Calculated properties

DFT (r2SCAN) predicts that monoclinic TaNbO5 in P21/m, no. 11 has an E_form of -2.98 eV atom⁻¹. DFT-PBEsol predicts that monoclinic SiMo4Ge7 in Pm, no. 6 has an E_form of -0.27 eV atom⁻¹. rVV10 gives Al4Se3S in P3m1 (remark: doubtful: it includes the strain energy of another functional's geometry) an E_form of -0.78 eV atom⁻¹. SevenNet-0 (machine-learned potential) predicts that tetragonal TiSiC2 in P-4m2, no. 115 has an E_form of -0.21 eV atom⁻¹. PET-OMat-S (machine-learned potential) gives orthorhombic Mn2FePdNi12 in Pmmm, no. 47 an E_form of -0.07 eV atom⁻¹. DFT-PBE predicts that rhombohedral V4HfCN4 in R3m, no. 160 (remark: doubtful: it includes the strain energy of another functional's geometry) has an E_form of -1.05 eV atom⁻¹. PBEsol+D3(BJ) predicts that rhombohedral GaAl3O6 in R-3, no. 148 (remark: doubtful: it includes the strain energy of another functional's geometry) has an E_form of -2.82 eV atom⁻¹. PET-OMAD-S (machine-learned potential) predicts that tetragonal CuInBi in I4mm, no. 107 (remark: doubtful: it includes the strain energy of another functional's geometry) has an E_form of 0.16 eV atom⁻¹. PBE+D3(BJ) gives trigonal VMoSe2Te2 in P3m1, no. 156 an E_form of -0.47 eV atom⁻¹. DFT (LDA) predicts that cubic InMnF4 in P-43m, no. 215 (remark: not the ground state) has an E_form of -2.13 eV atom⁻¹. DFT-PBE predicts that SnWO5 in I4mm (remark: doubtful: it includes the strain energy of another functional's geometry) has an E_form of -1.68 eV atom⁻¹. DFT-PBE predicts that rhombohedral Co4GeSi3 in R3, no. 146 has an E_form of -0.49 eV atom⁻¹.